Calculated properties

formula & theory & remark & tungsten vacancy migration barrier in the [-111] direction [eV] & tungsten vacancy migration barrier in the [2-57] direction [eV] & migration energy of the W self-interstitial atom (SIA) in the [-111] direction [eV] & migration energy of the W self-interstitial atom (SIA) in the [2-57] direction [eV] \\
\hline
W self-diffusion along the Σ13 (431)[-111] symmetric tilt grain boundary in bcc W & PBEsol & the same calculation in r2SCAN missed its lab check & 0.98 & 0.98 & 0.65 & 0.65 \\